DFT results

At the PBEsol level, a Li<sub>4</sub>NaNBr<sub>2</sub>(11-20) slab (No. 166) (9.5 Å film) shows a γ<sub>surf</sub> of 0.3 J/m².
According to r2SCAN+D3(BJ), NbS<sub>2</sub> (No. 8) has a density of states within about 0.4 eV of the Fermi energy of 0.697 states/eV per atom, an isotropic shear modulus μ (Hill approximation) of 28.99 GPa, a Hill-averaged Young's modulus of 73.59 GPa and a polycrystalline Poisson's ratio ν (Hill average) of 0.269.
According to r2SCAN, a (001) film of Nb (about 14 Å thick, with Mo for the outermost Nb) has a density of states within about 0.2 eV of the Fermi energy of 0.783 states/eV per atom.
At the r2SCAN level, a (100) surface slab of IrO<sub>2</sub> (about 9 Å thick) shows a computed band-gap energy of 0.0 eV.
According to r2SCAN, Ta<sub>2</sub>La<sub>2</sub>O<sub>5</sub>Se<sub>2</sub> (No. 139) has a cell volume per atom of 18 Å3/atom.
At the SOGGA level, an InAuSb(11-20) slab (No. 156) (8.1 Å film) (remark: doubtful) shows a work function of 4.4 eV.
According to PBEsol, a neutral V<sub>Rb</sub> center in Cu<sub>2</sub>RbCs<sub>3</sub>P<sub>2</sub> (No. 6) (32-atom cell, from the pure elements) has a ΔE<sub>f</sub> of 0.8 eV.
At the SevenNet-0 (machine-learned potential) level, Ta6InSn (Pm-3) (remark: doubtful: the cell and its end members may not have kept one structure) shows an energy of mixing ΔE<sub>mix</sub> (reference states: Ta<sub>3</sub>Sn and Ta<sub>3</sub>In, both in space group Pm-3n) of -2.459 meV atom⁻¹.
At the rev-vdW-DF2 level, a SrPo(001) slab (No. 225) (10.1 Å film) shows an electron affinity χ of 2.9 eV.
According to DD-PBE0+SOC, a Tl<sub>Ga</sub> center in AlGaInSb<sub>3</sub> (No. 3) (1 in 4) has a computed highest occupied to lowest unoccupied eigenvalue gap of 0.192 eV.
At the HSE06 level, Ga<sub>3</sub>CuSc<sub>2</sub> (No. 156) shows a computed band-gap energy of 0.0 eV.
At the BEEF-vdW level, Os substituting for Ru in Ta2Ru (P-3m1) (1 in 12) shows a density of states within about 0.4 eV of the Fermi energy of 0.537 states/eV per atom.